LiAu2 (R-3m), (01-12) surface | r2SCAN+rVV10 | E_vac − E_F: 3.44 eV